Simulation summary

When the (11-20) surface of CoAg [P3m1, no. 156] (film 4.0 angstroms in thickness) is calculated with HSE06 (remark: doubtful: it includes the strain energy of another functional's geometry), the surface formation energy is 1.19 J/m².
When the (10-10) surface of Zr2Ni4GaSb [P-3m1, no. 164] (film 3.6 angstroms in thickness) is calculated with r2SCAN, the surface formation energy is 2.36 J/m².
We ran PBEsol on the (0001) surface of hexagonal diuranium trinitride (film 11.3 angstroms in thickness) and found that its surface formation energy is 1.33 J/m².
When the (001) surface of aragonite (calcium carbonate) (film 4.0 angstroms in thickness) is calculated with r2SCAN+D3(BJ), the surface formation energy is 0.81 J/m². When CaCO3 (R-3c) is measured, the surface energy is 0.23 J/m² (single crystal, solid-vapour).
When the (010) surface of Sc6Sb5Se [C2/m, no. 12] (film 12.2 angstroms in thickness) is calculated with PET-OMAD-S (machine-learned potential), the surface formation energy is 1.13 J/m².
When the (10-10) surface of CoPd [P-3m1] (4.6 Å film) is calculated with WC (remark: doubtful: it includes the strain energy of another functional's geometry), the surface formation energy is 2.25 J/m².
When the (100) surface of YNiF5 [C2/c, no. 15] (film 8.1 angstroms in thickness) is calculated with LDA+U (remark: not the ground state; doubtful: it includes the strain energy of another functional's geometry), the surface formation energy is 0.99 J/m².
We ran PBEsol on the (101) surface of Ti2VGe2 [P4/mbm, no. 127] (film 7.7 angstroms in thickness) and found that its surface formation energy is 2.30 J/m².
We ran r2SCAN on the (110) surface of Ga2PSb [I-42d, no. 122] (film 8.2 angstroms in thickness) and found that its surface formation energy is 0.69 J/m².
When the (11-20) surface of LaAuO [R-3m] (10.1 Å film) is calculated with r2SCAN+D3(BJ)-ATM, the surface formation energy is 0.88 J/m².
When the (100) surface of PdZn3 [I4/mmm, no. 139] (film 7.4 angstroms in thickness) is calculated with PBEsol, the surface formation energy is 1.48 J/m².
We ran PBEsol on the (11-20) surface of TaCu2 [P6/mmm, no. 191] (film 8.4 angstroms in thickness) and found that its surface formation energy is 2.54 J/m².
We ran PBEsol+U on the (100) surface of GdCuGa3 [I4mm, no. 107] (film 8.2 angstroms in thickness) (remark: doubtful: it includes the strain energy of another functional's geometry) and found that its surface formation energy is 1.27 J/m².
We ran MACE-MPA-0 (machine-learned potential) on the (110) surface of Hf5Pd3 [P4/mmm, no. 123] (film 11.4 angstroms in thickness) and found that its surface formation energy is 1.55 J/m².
We ran PBEsol on the (11-20) surface of ScZrSnC [P63mc] (6.7 Å film) and found that its surface formation energy is 1.94 J/m².
We ran PBEsol on the (110) surface of MoMnFeAl [F-43m, no. 216] (film 4.1 angstroms in thickness) and found that its surface formation energy is 2.67 J/m².